YSc2Pd3 (P4/mmm, No. 123); DFT-HSE06; density of states within about 0.2 eV of the Fermi level 0.506 states/eV per atom
Ag3Br2Cl3 (Cm, No. 8); DFT-HSE06; density of states within about 0.4 eV of the Fermi level 0.257 states/eV per atom
Rb2CuVS4 (Fddd, No. 70), (010)-oriented surface, 13.2 Å thick film; DFT-HSE06; mean distance to the nearest neighbour 2.447 Å; distance between the film's outermost nuclei 12.16 Å; shortest distance between two atoms 2.126 Å
wurtz-stannite Ag2CdGeS4, substitutional bismuth on the cadmium site (Bi_{Cd}), 1 in every 4 substituted; DFT-HSE06; substitution energy 2.18 eV
NaAcFeH6 (P3m1, No. 156), neutral hydrogen monovacancy (V_{H}) (site 2 of 2), supercell of 27 atoms; rSCAN; net spin moment of the cell 1 μB; largest spin moment on one atom 0.566 μB
PtPd5GeSi2 (Amm2, No. 38); HSE12s; theoretical band gap 0.00 eV
Cr2Ti4TaNbN8 (C2/m, No. 12); DFT-r2SCAN; mean distance from Nb to its 6 nearest neighbours 2.173 Å; mean distance from Ta to its 6 nearest neighbours 2.150 Å
SrCu2GeS4 (P3_221, No. 154), neutral strontium self-interstitial (Sr_{i}), 24-atom supercell, referenced to the pure elements; SevenNet-l3i5 (machine-learned potential); defect formation energy -1.10 eV
Mg3La3PdAu2 (P-62m), (10-10) surface, 6.7 Å film; DFT-r2SCAN; density of states within about 0.2 eV of the Fermi level 0.820 states/eV per atom
TbTi2Ga4 (I4/mmm, No. 139), (101)-oriented surface, 12.6 Å thick film; PET-OMat-S (machine-learned potential); surface energy 1.23 J/m²
Ir3Cu (C2/m, No. 12), neutral copper monovacancy (V_{Cu}), supercell of 36 atoms, under iridium-rich conditions; BEEF-vdW (remark: doubtful: it includes the strain energy of another functional's geometry); defect formation energy 1.44 eV
ordered In0.5Al0.5As (P3m1, No. 156), (11-20)-oriented surface, 16.6 Å thick film; DFT-PBEsol; theoretical band gap 0.97 eV
In4AsSb3 (Pmm2), neutral As vacancy, 32-atom cell, from the pure elements; DFT-r2SCAN; defect formation energy 2.83 eV
Hg2Zn3S2Te3 (Imm2, No. 44), (010)-oriented surface, 6.4 Å thick film; DFT-PBEsol; surface energy 0.29 J/m²
Ti2Ag (I4/mmm, No. 139), (101)-oriented surface, 11.3 Å thick film; DFT-PBEsol; theoretical band gap 0.00 eV
Co2NiAl3 (P3m1, No. 156), neutral cobalt-on-nickel antisite (Co_{Ni}), supercell of 54 atoms; BEEF-vdW; density of states within about 0.4 eV of the Fermi level 0.703 states/eV per atom; spin polarisation near the Fermi level -40.77 %; net spin moment of the cell 22.92 μB; largest spin moment on one atom 1.477 μB